| compound | space group | system | theory | result |
|---|---|---|---|---|
| ordered Cd0.125Zn0.875S0.75Se0.25 | P3m1 | neutral Cd-on-Zn antisite defect (site 6 of 7), vs. pure elements, 48 atoms/cell | DFT-PBEsol | ΔEf 0.53 eV |
| Au2NpSi2 | I4/mmm | neutral Si-on-Au antisite defect, supercell of 25 atoms | DFT-PBEsol | DOS within ~0.4 eV of EF 1.460 states/eV per atom; spin polarisation in the vicinity of the Fermi level 76.22 %; M_tot per cell 20.74 Bohr magnetons; largest local spin magnetic moment μ_spin 3.799 Bohr magnetons |
| Ca2Ge4Pt3Ta | C222 | Al-for-Ge substitution (site 3 of 3), 1 out of 12 | DFT-PBEsol | DOS within ~0.4 eV of EF 0.451 states/eV per atom |
| Pd3V2S8 | P-3m1 | - | HSE06+D3 | a 7.204 angstrom; c-axis length 6.766 angstrom; crystal density 3.701 g/cc; nearest-neighbor distance averaged over all atoms 2.160 angstrom; average spacing between neighboring layers 6.766 angstrom |